Within r²SCAN, GaZn2LaGe in P4/nmm, no. 129 is found to have a density of states within about 0.4 eV of the Fermi level of 0.213 states/eV per atom.
Within r²SCAN, the neutral Ta vacancy (V(Ta)) in NbTaC2 in P4/nmm, no. 129 (simulation box of 32 atoms) is found to have a density of states within about 0.4 eV of the Fermi level of 0.303 states/eV per atom.
Within r2SCAN+SOC, Sn substituting for Mg (14-fold site) in Mg4Rh2AuCu in R-3m (1 in 16) is found to have a density of states within about 0.4 eV of the Fermi level of 0.386 states/eV per atom.
A neutral B interstitial defect (B(i)) in vanadium digermanide (VGe2) in I4/mmm, no. 139 (simulation box of 27 atoms) was studied in r2SCAN+D3(BJ), where its density of states within about 0.4 eV of the Fermi level equals 0.387 states/eV per atom.
Zn4Rh5Co3B4 in P1, no. 1 was studied in PBEsol, where its density of states within about 0.4 eV of the Fermi level equals 0.571 states/eV per atom and its energy of mixing from Rh2ZnB and Co2ZnB in the Cmcm structure equals 31.25 meV/atom.
Co4PdPt2Mn2 in C2/m was studied in HISS, where its density of states within about 0.4 eV of the Fermi level equals 0.298 states/eV per atom, its spin polarisation near the Fermi level equals -36.19 % and its largest spin moment on one atom equals 4.116 μB.
Within r2SCAN+SOC, CaScSe2 in P4/mmm is found to have a density of states within about 0.4 eV of the Fermi level of 0.450 states/eV per atom.
Cu3PdLa2 in Fmmm, no. 69 was studied in r²SCAN, where its density of states within about 0.4 eV of the Fermi level equals 0.592 states/eV per atom.
Within PBEsol, a neutral Si vacancy in NiSiP2 in P-4m2 (32-atom cell) is found to have a density of states within about 0.4 eV of the Fermi level of 0.424 states/eV per atom.
The neutral Si vacancy (V(Si)) (next to 3 Ge and 1 Si) in Sn4GeSi3 in R3m, no. 160 (simulation box of 32 atoms) was studied in LDA (remark: doubtful: the average over energy may be far from the value at the Fermi level itself, and can even change the other way), where its density of states within about 0.4 eV of the Fermi level equals 0.207 states/eV per atom.
Pt substituting for Fe in FeAl in Pm-3m (12.5% Pt) was studied in r²SCAN (remark: doubtful: the cells may be in different spin or electronic states, so their differences needn't come from the stated change), where its density of states within about 0.4 eV of the Fermi level equals 0.707 states/eV per atom, its spin polarisation near the Fermi level equals -50.05 %, its net spin moment of the cell equals 10.26 μB and its largest spin moment on one atom equals 2.284 μB.
Mn-site Cr (Cr(Mn)) (site 1 of 2) in Ni5Mn in Fmmm, no. 69 (substitution level 1/8) was studied in r²SCAN (remark: doubtful), where its density of states within about 0.4 eV of the Fermi level equals 1.037 states/eV per atom, its spin polarisation near the Fermi level equals -63.81 %, its net spin moment of the cell equals 22.38 μB and its largest spin moment on one atom equals 3.611 μB.
Within HSE06, Rh-site Fe (Fe(Rh)) in NiRh2Sc in P4/mmm, no. 123 (substitution level 1/16) is found to have a density of states within about 0.4 eV of the Fermi level of 0.458 states/eV per atom, a spin polarisation near the Fermi level of -26.74 %, a net spin moment of the cell of 15.68 μB and a largest spin moment on one atom of 3.546 μB.
S substituting for N (next to 6 Hf) in Hf2ZrTiN4 in P3m1 (1 in 16) was studied in HSE06, where its density of states within about 0.4 eV of the Fermi level equals 0.231 states/eV per atom.
Within rMS-RPBEl, AgHfSc in Pnma, no. 62 is found to have a density of states within about 0.4 eV of the Fermi level of 1.026 states/eV per atom.
Within HSEsol, a neutral Sc-on-Zn antisite defect (Sc(Zn)) (site 2 of 3) in Zn7Pd2Sc3 in C2/m, no. 12 (simulation box of 36 atoms) is found to have a density of states within about 0.4 eV of the Fermi level of 0.526 states/eV per atom.
Within r2SCAN+D3(BJ)-ATM+SOC, Pt5S4Se3Te3 in P1, no. 1 is found to have a density of states within about 0.4 eV of the Fermi level of 0.233 states/eV per atom.
Within r2SCAN-L, the neutral Hf vacancy (V(Hf)) (site 2 of 3) in NbHf3CN2 in Imm2, no. 44 (simulation box of 35 atoms) is found to have a density of states within about 0.4 eV of the Fermi level of 0.434 states/eV per atom.
Within r²SCAN, O-site N (N(O)) (site 3 of 3) in Ru2BaO8 in P-1, no. 2 (substitution level 1/24) is found to have a density of states within about 0.4 eV of the Fermi level of 0.386 states/eV per atom, a spin polarisation near the Fermi level of 84.73 %, a net spin moment of the cell of 5 μB and a largest spin moment on one atom of 0.465 μB.
Sb substituting for P in NiAs-type AlP in P63/mmc (1 in 18) was studied in r²SCAN, where its density of states within about 0.4 eV of the Fermi level equals 0.168 states/eV per atom.
1T-ZrTe2 in P-3m1 was studied in vdW-DF-cx (remark: doubtful), where its density of states within about 0.4 eV of the Fermi level equals 0.311 states/eV per atom.
A neutral Ba-on-In antisite defect (Ba(In)) (next to 2 Ag and 3 In) in In6AgBa in P4/mmm, no. 123 (simulation box of 32 atoms) was studied in r2SCAN+SOC, where its density of states within about 0.4 eV of the Fermi level equals 0.332 states/eV per atom.
Within r2SCAN+SOC, the neutral Ir vacancy (V(Ir)) in CuIrMo6 in Pm-3, no. 200 (simulation box of 32 atoms) is found to have a density of states within about 0.4 eV of the Fermi level of 0.885 states/eV per atom.
Within r²SCAN, Mo3V3Si2 in R32, no. 155 is found to have a density of states within about 0.4 eV of the Fermi level of 0.465 states/eV per atom.
Within r2SCAN+rVV10, a neutral La-on-Fe antisite defect (La(Fe)) in CoFeLaB2 in I-4m2, no. 119 (simulation box of 25 atoms) (remark: doubtful: the average over energy may be far from the value at the Fermi level itself, and can even change the other way) is found to have a density of states within about 0.4 eV of the Fermi level of 0.504 states/eV per atom.
Si-site Ir (Ir(Si)) in Ni2ZrSi2 in I4/mmm, no. 139 (substitution level 1/10) was studied in r²SCAN, where its density of states within about 0.4 eV of the Fermi level equals 0.589 states/eV per atom.
A neutral Al-on-Ti antisite defect (Al(Ti)) in Al3Ru6NbTi2 in C2/m, no. 12 (simulation box of 24 atoms) was studied in r²SCAN, where its density of states within about 0.4 eV of the Fermi level equals 0.619 states/eV per atom.
Within HSE06, Ga3AlN3P in P3m1 is found to have a density of states within about 0.4 eV of the Fermi level of 0.030 states/eV per atom.
Within PBEsol, Bi-site Mn (Mn(Bi)) in BiY2O2 in I4/mmm, no. 139 (substitution level 1/5) is found to have a density of states within about 0.4 eV of the Fermi level of 0.213 states/eV per atom, a spin polarisation near the Fermi level of -14.67 %, a net spin moment of the cell of 3.763 μB and a largest spin moment on one atom of 3.935 μB.
Within r2SCAN+rVV10, Ga substituting for Sn (9-fold site) in Ca3Ni2Sn4 in C2/m (1 in 16) is found to have a density of states within about 0.4 eV of the Fermi level of 0.483 states/eV per atom.
scandium monosilicide (ScSi) in P2_1/m, no. 11 was studied in LAK, where its density of states within about 0.4 eV of the Fermi level equals 0.462 states/eV per atom.
Within r²SCAN, the neutral Au vacancy (V(Au)) (next to 3 Ag, 1 Au and 8 Pd) in AgAu2Pd4 in P1, no. 1 (simulation box of 28 atoms) is found to have a density of states within about 0.4 eV of the Fermi level of 1.024 states/eV per atom.